HSE06 ΔSCF on r²SCAN geometries gives an O atom (neighbours Ga at 1.81 Å (which has 4 O), Zn at 2.03 Å (4 O), In at 2.04 Å (6 O); 2.33 Å from the defect) at interstitial H (charge -1; as H on metal; nearest metals Zn at 1.6 Å, Zn at 2.0 Å, Ga at 2.5 Å, In at 3.2 Å and In at 3.2 Å) in amorphous In-Ga-Zn oxide (In:Ga:Zn = 4:2:3) (remark: not checked against measurements; a learned potential made the glass; usually not the lowest form at this charge; without the cell's charged background, about 0.2 eV higher per unit of positive charge) an O 1s core-level binding energy shift relative to the O average in the defect-free film of -0.31 eV.

r²SCAN ΔSCF predicts that an O atom (neighbours Zn at 1.89 Å (which has 3 O), In at 2.18 Å (5 O), In at 2.27 Å (5 O), In at 2.27 Å (5 O); 2.61 Å from the defect) at an O vacancy (charge +2; the missing O was bonded to 2 In and 2 Zn; nearest metals Zn at 2.3 Å, In at 2.6 Å, Zn at 2.8 Å, In at 2.8 Å and Ga at 3.1 Å) in a-InGaZnO (In:Ga:Zn = 5:1:3) (remark: not checked against measurements; a learned potential made the glass; includes a lasting rearrangement of the glass; without the cell's charged background, about 0.2 eV higher per unit of positive charge) has an O 1s core-level binding energy shift relative to the O average in the defect-free film of 1.04 eV.

r²SCAN ΔSCF on r²SCAN+rVV10 geometries gives an O atom (bonded to H and C, and to Ti of the surface) of intact adsorbed iPrOH on pristine (001) facet of C54-type TiSi2 (coverage 0.64 per nm²) (remark: not checked against measurements; the thin slab distorts; the surface is metastable, as it has a lower form) a core-level O 1s binding-energy shift (relative to O bonded to H and C in gaseous iPrOH, after adding the adsorbate-free surface's work function) of -0.62 eV, an initial-state part of the O 1s shift (relative to O bonded to H and C in gaseous iPrOH, after adding the adsorbate-free surface's work function) of 2.18 eV and a final-state (screening) part of the O 1s shift (relative to O bonded to H and C in gaseous iPrOH, after adding the adsorbate-free surface's work function) of -2.80 eV.

PBEsol ΔSCF on r²SCAN+rVV10 geometries gives an O atom (in CO; bonded to C; one of 2 alike) of reacted CoCp(CO)2 (split into C5H5Co (on Ir) and 2 × CO (on Ir)) on bare Ir(111) slab (coverage 0.98 per nm²) (remark: not checked against measurements; other products may be lower) a core-level O 1s binding-energy shift (relative to O bonded to C in gaseous CoCp(CO)2, after adding the adsorbate-free surface's work function) of -1.19 eV.

r²SCAN ΔSCF gives the O atom (of those within 4 Å) whose 1s level changes most at interstitial H (charge -1) in melt-quenched amorphous InGaZnO4 (quench rate 3 K/ps) (remark: not checked against measurements; a learned potential made the glass; without the cell's charged background, about 0.2 eV higher per unit of positive charge; most sites include a lasting rearrangement of the glass; most sites probably have a lower form) an average O 1s chemical shift from the mean oxygen binding energy in the defect-free film (28 sites) of -0.31 eV, a lowest O 1s core-level shift among 28 sites, relative to the mean O 1s binding energy of the defect-free film of -1.11 eV, a XPS binding-energy shift of O 1s from the oxygen average in the defect-free film (highest value among 28 sites) of 0.75 eV, an average O 1s BE shift for the 3 sites with 2 Ga and 1 Zn nearest neighbors (vs. the O mean in the defect-free film) of -0.15 eV, a site-averaged O 1s CLS in 2 In + 1 Ga + 1 Zn coordination (5 sites, site BE minus mean O BE in the defect-free film) of -0.11 eV and an average O 1s BE shift for the 4 sites with 1 In and 2 Ga nearest neighbors (vs. the O mean in the defect-free film) of -0.22 eV.

HSE06 ΔSCF on r²SCAN geometries predicts that an O atom (of a hydroxyl; neighbours Ga at 1.97 Å (which has 5 O), Zn at 2.08 Å (4 O), In at 2.32 Å (3 O); H at 0.987 Å; 0.99 Å from the defect) at interstitial H (charge -1; as a hydroxyl; nearest metals Ga at 2.4 Å, Zn at 2.4 Å, Ga at 2.6 Å, In at 2.8 Å and Zn at 2.9 Å) in a-InGaZnO (In:Ga:Zn = 2:2:1) (remark: a learned potential made the glass; it may ionize in a larger cell; metals trap two of the electrons, and in HSE06 such forms are almost never as stable as charge +1; without the cell's charged background, about 0.2 eV higher per unit of positive charge) has an O 1s core-level binding energy shift relative to the O average in the defect-free film of 1.70 eV.

r²SCAN ΔSCF on HSE06 geometries gives an O atom (bonded to 2 Si at 1.63 to 1.66 Å with an angle of 130°; 3.4 Å from the defect's centre; 0.8 Å into the amorphous SiO2 from the interface) at a Si dangling bond (backed by two Si and one Ge) (charge 0; spin moment 1 μB; 0.8 Å into the Si0.5Ge0.5 from the interface) in a stack of SiO2/Si0.5Ge0.5(001) strained to Si (remark: atoms' shifts narrowly missed their lab check; one small model of the interface; the alloy is an ordered stand-in; the mean of any spin-split line) a defect-induced shift in the O 1s binding energy of the same atom of -0.02 eV.

HSE06 ΔSCF on r²SCAN geometries gives a hydroxyl's O at an O vacancy holding two H (charge +2) in amorphous indium zinc oxide with an atomic In:Zn ratio of 1:3 (remark: a learned potential made the glass; without the cell's charged background, about 0.2 eV higher per unit of positive charge) an average O 1s chemical shift from the mean oxygen binding energy in the defect-free film (4 sites) of 1.51 eV, a lowest O 1s core-level shift among 4 sites, relative to the mean O 1s binding energy of the defect-free film of 1.34 eV and a XPS binding-energy shift of O 1s from the oxygen average in the defect-free film (highest value among 4 sites) of 1.60 eV.

r²SCAN ΔSCF gives Mg substituting for Ti in rutile TiO2 (charge -2, atom: O with 2 Ti at 1.87 to 1.88 Å and 1 Mg at 2.04 Å, 2.0 Å from the defect) (remark: such values missed their lab check) a change in oxygen 1s binding energy from its perfect-crystal value of -0.20 eV, an initial-state contribution to the O 1s core-level shift relative to the perfect crystal of -0.32 eV and a final-state relaxation contribution to the O 1s BE shift from the perfect-lattice value of 0.12 eV.

PBEsol ΔSCF on r²SCAN+rVV10 geometries gives an O atom (bonded to H and C, and to Ru of the surface; donating an H bond to O) of intact adsorbed tBuOH on O-precovered Ru(0001) (0.25 ML, hcp sites, 2×2) (coverage 0.99 per nm²) (remark: not checked against measurements) a core-level O 1s binding-energy shift (relative to O bonded to H and C in gaseous tBuOH, after adding the adsorbate-free surface's work function) of -0.48 eV.

HSE06 ΔSCF predicts that an O atom (bonded to 2 Si at 1.58 to 1.82 Å with an angle of 89°; 2.4 Å from the defect's centre; 2.3 Å into the amorphous SiO2 from the interface) at interstitial O (charge -2; 4.1 Å into the amorphous SiO2 from the interface) in a stack of layer of (100)-oriented o-HfO2 with an amorphous SiO2 underlayer (remark: atoms' shifts narrowly missed their lab check; one small model of the interface; atoms move off their sites; not converged with the cell's size) has a defect-induced shift in the O 1s binding energy of the same atom of -3.14 eV.

PBEsol ΔSCF on r²SCAN geometries predicts that an O atom (bonded to 1 H at 0.97 Å, 1 Ti at 2.06 Å and 1 Zr at 2.12 Å; bonded to the added H; 1.9 Å into the monoclinic ZrO2(010) from the electrode's outer plane) at interstitial H (2.0 Å into the monoclinic ZrO2(010) from the electrode's outer plane) in a stack of O-enriched TiN(001)/monoclinic ZrO2(010)/TiN(001) heterostructure (O excess of 5.5 nm⁻²) (remark: atoms' shifts narrowly missed their lab check; one small model of the interface; the shift's zero is unsure by a few tenths of an eV) has a ΔBE(O 1s) vs. the defect-free m-ZrO2(010) mean at 3–5.5 Å from the metal of 1.02 eV, an O 1s binding energy shift due to initial-state effects, taking as reference the mean line 3 to 5.5 Å from the metal in the defect-free monoclinic ZrO2(010) film of 0.54 eV and a final-state contribution to the O 1s core-level shift relative to the average line 3 to 5.5 Å from the metal in defect-free monoclinic ZrO2(010) of 0.48 eV.

HSE06 ΔSCF on r²SCAN geometries gives As substituting for Zr in baddeleyite (ZrO2) (charge -1, atom: O with 1 As at 1.86 Å and 2 Zr at 2.13 to 2.14 Å, 1.9 Å from the defect) (remark: such values missed their lab check) an O 1s binding energy shift with respect to the corresponding site in the pristine bulk of 0.46 eV and an O 1s binding energy minus its site-averaged value in the defect-free lattice of 0.21 eV.

r²SCAN ΔSCF on HSE06 geometries gives an O atom (bonded to 3 Al at 1.73 to 1.93 Å; 2.2 Å from the defect's centre; 2.3 Å into the amorphous Al2O3 from the interface) at an O vacancy (charge +2; 0.4 Å into the amorphous Al2O3 from the interface) in a stack of amorphous Al2O3 on amorphous InGaZnO4 (remark: atoms' shifts narrowly missed their lab check; one small model of the interface; includes a wider rearrangement of the stack; atoms move off their sites) a defect-induced shift in the O 1s binding energy of the same atom of 0.82 eV.

r²SCAN ΔSCF on r²SCAN+rVV10 geometries predicts that an O atom (in C2H6GaO3; bonded to H and O; accepting 2 H bonds from O, donating an H bond to O) of the adsorbed product of the step O-GaMe2* + O3 → O-GaMe(CH2-OOOH)* (earlier: GaMe3 binds at O-H and loses Me as CH4) on OH-terminated α-cristobalite SiO2(101) bearing 4.9 single Si–OH groups per square nanometer (coverage 0.61 per nm²) (remark: not checked against measurements; the product may have lower forms) has an O 1s XPS chemical shift referenced to the O-bonded O atom of gas-phase O3 of -3.01 eV, an O 1s core-level shift in the initial-state approximation (referenced to O bonded to O in gas-phase O3) of -1.24 eV and an O 1s final-state shift with respect to O bound to O in gas-phase O3 of -1.77 eV.

RPBE ΔSCF on r²SCAN+rVV10 geometries gives an O atom (in CO; bonded to C) of the adsorbed product of the step Mo(CO)6 → Mo(CO)5* + CO* on bare Pt(111) slab (coverage 0.94 per nm²) (remark: not checked against measurements; the program warned about the relaxation's electronic state; the product may have lower forms) an O 1s XPS chemical shift (work function of the adsorbate-free surface added) from O bound to C in gas-phase molybdenum hexacarbonyl of -3.68 eV.

HSE06 ΔSCF gives an O atom (bonded to 4 Al at 1.81 to 2.01 Å; 5.8 Å into the amorphous Al2O3 from the interface) in a stack of Al2O3 film on the As-terminated In0.5Ga0.5As(001) substrate (remark: atoms' shifts narrowly missed their lab check; one small model of the interface; the alloy is an ordered stand-in) a ΔEB(O 1s) referenced to the average line position inside the a-Al2O3 layer of 0.62 eV.

LAK ΔSCF on r²SCAN geometries gives an O atom (bonded to 1 Si at 1.73 Å and 3 Hf at 2.26 to 2.27 Å; bonded to the added Si; 4.4 Å into the monoclinic HfO2(010) from the electrode's outer plane) at Si on Hf's site (3.4 Å into the monoclinic HfO2(010) from the electrode's outer plane) in a stack of monoclinic HfO2(010) between TiN(001) electrodes with 7.5 more O per nm² (remark: atoms' shifts narrowly missed their lab check; one small model of the interface; the shift's zero is unsure by a few tenths of an eV) a ΔBE(O 1s) vs. the defect-free m-HfO2(010) mean at 3–5.5 Å from the metal of 1.12 eV.

PBEsol ΔSCF on r²SCAN+rVV10 geometries gives an O atom (in ClMoO2; bonded to Mo) of reacted MoO2Cl2 (split into ClMoO2 (on F, O and Zn) and Cl (on Zn)) on fluorinated wurtzite ZnO(10-10), with 11.9 F per nm² (coverage 0.75 per nm²) (remark: not checked against measurements; the surface is metastable, as it has a lower form; other products may be lower; less sure, as electrons probably drifted into a level that the hole pulls down) an EB(O 1s) − EB(O 1s, O bonded to Mo in MoO2Cl2 gas) of -0.66 eV.

HSE06 ΔSCF on r²SCAN geometries predicts that an interstitial H atom in hexagonal GeO2 (charge +1, atom: O with 1 H at 1.00 Å and 2 Ge at 1.88 to 1.90 Å, 1.0 Å from the defect) (remark: such values missed their lab check) has a change in oxygen 1s binding energy from its perfect-crystal value of 3.16 eV.

r²SCAN ΔSCF predicts that an O atom (neighbours In at 2.05 Å (which has 5 O), In at 2.10 Å (6 O), In at 2.19 Å (6 O); H at 2.28 Å; 2.28 Å from the defect) at interstitial H (charge -1; as H on metal; nearest metals In at 1.9 Å, In at 2.0 Å, In at 2.2 Å, In at 3.2 Å and Zn at 3.3 Å) in amorphous indium zinc oxide with an atomic In:Zn ratio of 5:1 (remark: not checked against measurements; a learned potential made the glass; usually not the lowest form at this charge; without the cell's charged background, about 0.2 eV higher per unit of positive charge) has an O 1s core-level binding energy shift relative to the O average in the defect-free film of -0.63 eV.

HSE06 ΔSCF predicts that an O atom (bonded to 1 H at 0.98 Å, 2 Al at 1.86 to 1.97 Å and 1 Zr at 2.69 Å; bonded to the added H; 1.2 Å into the amorphous Al2O3 from the interface) at interstitial H (charge +1; 1.5 Å into the amorphous Al2O3 from the interface) in a stack of layer of (100)-oriented o-Hf0.5Zr0.5O2 with an amorphous Al2O3 underlayer (remark: atoms' shifts narrowly missed their lab check; one small model of the interface; the alloy is an ordered stand-in; includes this model's interface dipole) has a core-level O 1s binding-energy shift (relative to the mean line inside the orthorhombic Hf0.5Zr0.5O2 without the defect) of 2.73 eV.

r²SCAN ΔSCF gives the O atom (of those within 4 Å) whose 1s level changes most at an O vacancy (charge +2) in amorphous gallium zinc oxide with an atomic Ga:Zn ratio of 5:1 (remark: not checked against measurements; a learned potential made the glass; without the cell's charged background, about 0.2 eV higher per unit of positive charge; some sites include a lasting rearrangement of the glass) an average O 1s chemical shift from the mean oxygen binding energy in the defect-free film (7 sites) of 0.65 eV, a lowest O 1s core-level shift among 7 sites, relative to the mean O 1s binding energy of the defect-free film of -0.23 eV and a XPS binding-energy shift of O 1s from the oxygen average in the defect-free film (highest value among 7 sites) of 1.64 eV.

HSE06 ΔSCF predicts that an O atom (bonded to 1 Si at 1.67 Å and 2 In at 2.09 to 2.24 Å; 2.7 Å from the defect's centre; 0.3 Å into the amorphous SiO2 from the interface) at an O vacancy with added 2 F (charge 0; 1.3 Å into the amorphous InGaZnO4 from the interface) in a stack of SiO2 on InGaZnO4 (both amorphous) (remark: atoms' shifts narrowly missed their lab check; one small model of the interface; includes this model's interface dipole) has a ΔEB(O 1s) referenced to the average line position inside the a-InGaZnO4 layer without the defect of 1.63 eV.

r²SCAN ΔSCF predicts that an O atom (neighbours Ga at 1.93 Å (which has 3 O), Ga at 1.93 Å (6 O), In at 2.19 Å (6 O); 3.29 Å from the defect) at an O vacancy holding one H (charge -1; as H on metal; the missing O was bonded to 3 In and 1 Ga; nearest metals Ga at 1.7 Å, In at 1.8 Å, In at 2.5 Å, Ga at 3.6 Å and Ga at 3.7 Å) in amorphous indium gallium oxide with an atomic In:Ga ratio of 1:1 (remark: not checked against measurements; a learned potential made the glass; metals trap two of the electrons, and in HSE06 such forms are almost never as stable as charge +1; without the cell's charged background, about 0.2 eV higher per unit of positive charge) has an O 1s core-level binding energy shift relative to the O average in the defect-free film of -0.65 eV.

PBEsol ΔSCF on r²SCAN+rVV10 geometries predicts that an O atom (bonded to H and C, and to Hf of the surface) of intact adsorbed iPrOH on amorphous HfO2 surface at a coverage of 6.7 OH per nm² (coverage 0.84 per nm²) (remark: not checked against measurements; one small patch, and a learned potential made the glass) has a core-level O 1s binding-energy shift (relative to O bonded to H and C in gaseous iPrOH) of -0.78 eV.

PBEsol ΔSCF on HSE06 geometries predicts that an O atom (bonded to 3 Al at 1.76 to 1.86 Å; 2.5 Å from the defect's centre; 2.9 Å into the amorphous Al2O3 from the interface at the N face (000-1) of Al0.25Ga0.75N) at an O vacancy (charge +2; 1.1 Å into the amorphous Al2O3 from the interface at the N face (000-1) of Al0.25Ga0.75N) in a stack of Al2O3/Al0.25Ga0.75N(0001) stack (remark: atoms' shifts narrowly missed their lab check; one small model of the interface; the glass has partly ordered; includes a wider rearrangement of the stack) has a ΔEB(O 1s) referenced to the average line position inside the a-Al2O3 layer without the defect of 1.08 eV, an initial-state component of the O 1s binding-energy shift, referenced to the average peak position inside the pristine a-Al2O3 of 0.98 eV and a final-state contribution to the O 1s core-level shift relative to the mean line inside defect-free amorphous Al2O3 of 0.10 eV.

HSE06 ΔSCF on r²SCAN geometries predicts that Mg substituting for Ga in β-Ga2O3 [C2/m] (charge -1, on the Ga site with 6 O at 1.94 to 2.07 Å, atom: O with 2 Ga at 1.81 to 1.90 Å and 1 Mg at 2.02 Å, 2.0 Å from the defect) (remark: such values missed their lab check) has an O 1s binding energy shift with respect to the corresponding site in the pristine bulk of -0.93 eV and an O 1s binding energy minus its site-averaged value in the defect-free lattice of -1.16 eV.

r²SCAN ΔSCF gives Ge substituting for In paired with C substituting for O in bixbyite In2O3 [Ia-3] (charge +3, on the In site with 6 O at 2.13 to 2.23 Å, atom: O with 1 C at 1.30 Å and 1 In at 2.19 Å, 1.3 Å from the defect) (remark: such values missed their lab check) a change in oxygen 1s binding energy from its perfect-crystal value of 3.86 eV, an initial-state contribution to the O 1s core-level shift relative to the perfect crystal of 3.29 eV and a final-state relaxation contribution to the O 1s BE shift from the perfect-lattice value of 0.57 eV.

r²SCAN ΔSCF on HSE06 geometries gives an O atom (bonded to 2 Hf at 1.90 to 1.94 Å with an angle of 159°; 1.0 Å into the amorphous HfO2 from the SiO2/HfO2 interface nearest the channel's lower face) in a stack of HfO2/nitrided SiO2/Si(001) (remark: atoms' shifts narrowly missed their lab check; one small model of the interface; includes this model's interface dipole) an O 1s binding energy shift with respect to the average peak position within the amorphous SiO2 on the upper surface of the channel of -1.61 eV.

HSE06 ΔSCF on r²SCAN geometries gives an O atom (neighbours Ga at 1.82 Å (which has 4 O), In at 2.09 Å (6 O), In at 2.18 Å (5 O); 2.33 Å from the defect) at interstitial H (charge -1; as H on metal; nearest metals Zn at 1.6 Å, In at 1.9 Å, Ga at 2.8 Å, In at 2.9 Å and In at 2.9 Å) in a-InGaZnO (In:Ga:Zn = 1:2:1) (remark: not checked against measurements; a learned potential made the glass; usually not the lowest form at this charge; without the cell's charged background, about 0.2 eV higher per unit of positive charge) an O 1s core-level binding energy shift relative to the O average in the defect-free film of -0.58 eV.

HSE06 ΔSCF on r²SCAN+rVV10 geometries predicts that an O atom (in a molecule with no bond to the surface; bonded to H and C; accepting an H bond from O, donating an H bond to O) of intact adsorbed acetylacetone (enol) on hydroxyl-terminated α-Al2O3(0001) at a bridging OH coverage of 15.3 nm⁻² (coverage 0.73 per nm²) (remark: not checked against measurements) has a core-level O 1s binding-energy shift (relative to O bonded to H and C in gaseous Hacac) of -0.69 eV.